{"compound": "SrHfIr2Al(100)", "space_group": "I-4m2", "system": "t_film = 4.2 Å", "method": "r2SCAN meta-GGA", "density of states N(E) averaged over approximately EF ± 0.2 eV [states/eV per atom]": 0.743}
{"compound": "NaAg2AsO4(100)", "space_group": "I-42m", "system": "t_film = 4.9 Å", "method": "DFT-LDA", "remark": "doubtful: it includes the strain energy of another functional's geometry", "surface formation energy [J/m^2]": 0.6}
{"compound": "SrAgAl5Ga", "space_group": "P4mm", "method": "PET-OMAD-S (machine-learned potential)", "Voigt–Reuss–Hill shear modulus [GPa]": 31.01, "Young's modulus E in the Hill approximation [GPa]": 79.93, "frequency of the highest optical mode at Γ in the computed cell [cm-1]": 346.1, "SrAgAl6–SrAgGa6 mixing energy (P4/mmm endmembers as reference) [meV/atom]": -42.41, "ν (Hill average)": 0.289, "polycrystalline longitudinal sound velocity [km s⁻¹]": 5.018}
{"compound": "Hf2NiCu3Al2(11-20)", "space_group": "P3m1", "system": "t_film = 8.3 Å", "method": "vdW-DF", "WF [eV]": 4.2}
{"compound": "ilmenite-type zinc metastannate", "method": "DFT-LDA", "remark": "doubtful: it includes the strain energy of another functional's geometry", "formation energy [eV/atom]": -1.8}
{"compound": "CoPt6Sn", "space_group": "P4/mmm", "system": "Pt(Co)^0, supercell size: 32 atoms, reference: pure elements", "method": "MACE-MPA-0 (machine-learned potential)", "formation enthalpy [eV]": 0.2}
{"compound": "Zr5Te6", "space_group": "P-3m1", "system": "Sn substituting for Zr (site 4 of 4), 1 in 15", "method": "r2SCAN meta-GGA", "lattice parameter a [Å]": 11.89, "cell parameter along the c axis [Å]": 7.156, "mean dopant-site bond length (CN = 11) [Å]": 3.357, "atomic volume change ΔΩ/Ω0 [%]": 1.366}
{"compound": "half-Heusler ScNiBi", "space_group": "F-43m", "method": "r2SCAN+SOC", "calculated lowest direct bandgap [eV]": 0.855}
{"compound": "ScPd2Ni", "space_group": "P4/mmm", "system": "Pd(Ni)^0, 32-site supercell", "method": "r2SCAN meta-GGA", "remark": "doubtful", "total spin magnetic moment of the cell [μ_B]": 3.056}
{"compound": "YBiO3", "space_group": "C2/c", "system": "Pb(Bi), site fraction 1/8", "method": "r2SCAN meta-GGA", "substitution energy E_sub [eV]": 1.4}
{"compound": "RbK2I3", "space_group": "P-3m1", "method": "r2SCAN+rVV10+SOC", "remark": "doubtful: it includes the strain energy of another functional's geometry", "formation energy [eV/atom]": -1.9}
{"compound": "Hf6CN2", "space_group": "P-31m", "system": "(11-20) surface, 11.1 Å film", "method": "HSE06 hybrid DFT", "calculated band gap Eg [eV]": 0.0}
{"compound": "HfZr4Zn5", "space_group": "P4/mmm", "method": "GGA-PBEsol", "density of states N(E) averaged over approximately EF ± 0.2 eV [states/eV per atom]": 0.233, "Voigt–Reuss–Hill shear modulus [GPa]": 53.01, "Young's modulus E in the Hill approximation [GPa]": 138.7, "C11 [GPa]": 158.5, "C12 [GPa]": 101.1, "C13 [GPa]": 101.5}
{"compound": "YIrBi", "space_group": "P-62m", "method": "MS0", "calculated band gap Eg [eV]": 0.0}
{"compound": "Rb2NiS2", "space_group": "Immm", "method": "r2SCAN meta-GGA", "calculated band gap Eg [eV]": 1.0}
{"compound": "magnesium orthosilicate", "space_group": "I-42d", "system": "N(O), site fraction 1/24", "method": "HISS", "calculated largest gap near EF [eV]": 4.530, "calculated HOMO-LUMO gap [eV]": 4.530, "total spin magnetic moment of the cell [μ_B]": 1, "maximum local spin moment [μ_B]": 0.624, "measured": "undoped Mg2SiO4 (forsterite, Pnma): band gap = 8.8 eV (298 K, approximate value)"}
{"compound": "La2Ni2AsP(11-20)", "space_group": "P-6m2", "system": "t_film = 8.1 Å", "method": "PET-OMat-S (machine-learned potential)", "surface formation energy [J/m^2]": 1.2}
{"compound": "BV2", "space_group": "P-3m1", "method": "GGA-PBEsol", "atomic volume [Å3/atom]": 11}
{"compound": "barium pyrovanadate", "space_group": "C2/m", "system": "K(Ba), site fraction 1/6", "method": "r2SCAN meta-GGA", "lattice parameter a [Å]": 8.035, "unit-cell parameter b [Å]": 10.03, "cell parameter along the c axis [Å]": 5.054, "mean dopant-site bond length (CN = 6) [Å]": 2.717, "atomic volume change ΔΩ/Ω0 [%]": -0.458}
{"compound": "Fe2PdNi(100)", "space_group": "I4/mmm", "system": "t_film = 5.4 Å", "method": "EAM (force field)", "surface formation energy [J/m^2]": 1.7}
{"compound": "SrAg2Zn2(100)", "space_group": "P4/nmm", "system": "t_film = 8.9 Å", "method": "r2SCAN meta-GGA", "mean nearest-neighbour distance [Å]": 2.735, "slab thickness d between the centres of the outermost atoms [Å]": 6.918, "smallest interatomic separation [Å]": 2.538}
{"compound": "TaCo3(100)", "space_group": "I4/mmm", "system": "t_film = 5.4 Å", "method": "HISS", "remark": "doubtful: it includes the strain energy of another functional's geometry", "surface formation energy [J/m^2]": 1.7}
{"compound": "monoclinic HfO2", "space_group": "P21/c", "system": "In substituting for Hf, 1 in 8", "method": "GGA-PBEsol", "calculated largest gap near EF [eV]": 3.917, "calculated HOMO-LUMO gap [eV]": 0.000, "measured": "undoped HfO2 (monoclinic, P21/c): band gap = 5.8 eV"}
{"compound": "Y3BiO3", "space_group": "P-1", "system": "Se(O) (site 3 of 3), site fraction 1/12", "method": "GGA-PBEsol", "substitution energy E_sub [eV]": 3.6}